{"compound": "orthorhombic TiRhCu", "space_group": "Cmcm, orthorhombic", "method": "PBEsol", "volume [A^3/atom]": 13.5}